{"formula": "CuV4S8", "sg": "F-43m, No. 216", "case": "(1 0 0) slab", "xc": "r2SCAN", "surface energy [J/m²]": 0.25}
{"formula": "Tl3TeO3F3", "sg": "R3m", "case": "(0001) surface", "xc": "r2SCAN", "surface energy [J/m²]": 0.18}
{"formula": "K2GaAlTeSe3", "sg": "Cmmm, No. 65", "case": "(1 0 0) slab", "xc": "r2SCAN", "surface energy [J/m²]": 0.16}
{"formula": "PbLa2ZrO7", "sg": "Imma, No. 74", "case": "(0 1 0) slab", "xc": "r2SCAN", "surface energy [J/m²]": 1.10}